r2SCAN+D4 gives Ag3AuTeSe [#146] (remark: doubtful: it includes the strain energy of another functional's geometry) a formation energy referenced to the R32 phases of Ag3AuSe2 and Ag3AuTe2 of -0.951 meV atom⁻¹.